Computed values

| Formula | Case | Functional | Remark | Segregation energy at the most stable site, relative to an interstitial site in bulk TiSi2 (negative = favourable) [eV] |
|---|---|---|---|---|
| interstitial F at the coincidence interface of C54 TiSi2(001) with N-terminated wurtzite AlN(000-1) | one solute atom per 0.79 nm², matched at 4:9 surface cells, rotated by 0.1°, AlN strained by 2.5% and 1.9%, with a the shortest axis and c the longest | GGA-PBEsol | not checked against measurements; an idealized interface, with no sites tried inside the AlN | -3.34 |